Q: What does SevenNet-l3i5 (machine-learned potential) give for VNbTaO6 (space group P42nm) (remark: not the ground state)?
A: The bulk elastic modulus is 191 GPa.

Task: estimate the PET-OMat-S (machine-learned potential) result for CoPd3 (space group Cmmm).
Answer: bulk elastic modulus 148 GPa

Q: What does HISS give for ReFeRhGe (space group F-43m) (remark: doubtful: the cell is unstable against strain in DFT)?
A: The bulk elastic modulus is 218 GPa.

Q: What does PET-OMat-S (machine-learned potential) give for V3Si5C8 (space group P3m1)?
A: The bulk elastic modulus is 196 GPa.

Task: estimate the DFT-PBEsol result for CaYPTe (space group R3m).
Answer: bulk elastic modulus 60 GPa

Q: What does SevenNet-l3i5 (machine-learned potential) give for TiFe5 (space group F-43m)?
A: The bulk elastic modulus is 123 GPa.

Task: estimate the DFT (r2SCAN) result for SrFe2O6 (space group P63/mcm) (at the lattice parameters of SrRu2O6).
Answer: bulk elastic modulus 64 GPa

Q: What does MACE-MPA-0 (machine-learned potential) give for Mn2Co3Ga (space group P-3m1)?
A: The bulk elastic modulus is 172 GPa.

Q: What does DFT-PBEsol give for HgInPS (space group R3m)?
A: The bulk elastic modulus is 63 GPa.

Task: estimate the PET-OMat-S (machine-learned potential) result for Ag2CdBr2I2 (space group P1).
Answer: bulk elastic modulus 11 GPa

Q: What does PET-MAD-S 1.6 (machine-learned potential) give for CaLaGeSn (space group Amm2)?
A: The bulk elastic modulus is 50 GPa.

Task: estimate the DFT (r2SCAN) result for δ-Ni2Al3 (space group P-3m1).
Answer: bulk elastic modulus 146 GPa

Task: estimate the Stillinger-Weber (force field) result for ordered Hg0.6Zn0.4Te (space group R3m).
Answer: bulk elastic modulus 47 GPa

Task: estimate the DFT-PBEsol result for TiCo5 (space group F-43m) (remark: doubtful).
Answer: bulk elastic modulus 210 GPa

Task: estimate the CHGNet 0.3.0 (machine-learned potential) result for La3Cu2O7 (space group I4/mmm).
Answer: bulk elastic modulus 153 GPa

Task: estimate the PET-OMAD-S (machine-learned potential) result for CdAl4Sb4Te (space group R3m).
Answer: bulk elastic modulus 50 GPa

Task: estimate the PET-OMAD-S (machine-learned potential) result for Ta2NbW5 (space group Amm2).
Answer: bulk elastic modulus 245 GPa

Task: estimate the DFT (r2SCAN) result for BaSc2Al2O7 (space group P63/m) (at a pressure of 4.5 GPa).
Answer: bulk elastic modulus 161 GPa

Task: estimate the DFT (r2SCAN) result for Nb4Ag3 (space group P6/mmm).
Answer: bulk elastic modulus 163 GPa

Q: What does hybrid DFT (HSE06) give for AuTl (space group Pnma)?
A: The bulk elastic modulus is 44 GPa.

Task: estimate the PET-OMat-S (machine-learned potential) result for ordered ZrVSi0.5Ge0.5 (space group I4mm).
Answer: bulk elastic modulus 148 GPa

Task: estimate the PET-OMat-S (machine-learned potential) result for Sc2Rh4ZnSn (space group R-3m).
Answer: bulk elastic modulus 151 GPa

Task: estimate the PET-MAD-S 1.6+D3(BJ) (machine-learned potential) result for BiAt3 (space group R-3).
Answer: bulk elastic modulus 13 GPa

Q: What does EAM (force field) give for Co3Cu (space group P63/mmc)?
A: The bulk elastic modulus is 173 GPa.

Q: What does DFT-PBEsol give for MgCd2Zn2O5 (space group I-4m2)?
A: The bulk elastic modulus is 123 GPa.

Task: estimate the DFT (r2SCAN) result for Mg2ScTaO6 (space group R3).
Answer: bulk elastic modulus 175 GPa

Task: estimate the DFT (r2SCAN) result for Sr4Zn3Ga (space group Pmm2).
Answer: bulk elastic modulus 28 GPa

Q: What does MACE-MPA-0 (machine-learned potential) give for Hf2Re3Fe (space group R-3m)?
A: The bulk elastic modulus is 235 GPa.

Task: estimate the DFT-PBEsol result for Nb5CoSi2 (space group P-4m2).
Answer: bulk elastic modulus 201 GPa

Q: What does DFT-PBEsol give for SnSb2O6 (space group P-31m)?
A: The bulk elastic modulus is 103 GPa.

Task: estimate the SevenNet-l3i5 (machine-learned potential) result for BaSnHf2O6 (space group Pmm2).
Answer: bulk elastic modulus 137 GPa

Q: What does SevenNet-l3i5 (machine-learned potential) give for Au4Cu3 (space group Immm)?
A: The bulk elastic modulus is 133 GPa.